Computed values

1. gamma-GeTe in Pnma, pressurized to 1 GPa: mBEEF (remark: doubtful: the cell's symmetry or starting geometry may have kept it from a lower structure) energy at which optical absorption first reaches 10 per micrometre 0.456 eV, reflectance at 589 nm 80.47 %, optical constant n at 589 nm 2.894, imaginary part of the refractive index at 589 nm 6.641, optical constant n at 193 nm 1.907, imaginary part of the refractive index at 193 nm 1.638; vs experiment: GeTe (R3m) at ambient pressure: refractive index = 6
2. BaMn2Si2 in I4/mmm: PBEsol wavenumber of the lowest-lying optical phonon at the Brillouin zone centre (negative if imaginary) 121.4 cm-1
3. Cl6Cs2Pu in P-3m1: HISS computed band gap 3.9 eV
4. Eu4GeSTe4 in I4mm: HSE06 largest local magnetic moment (spin contribution) 6.948 Bohr magnetons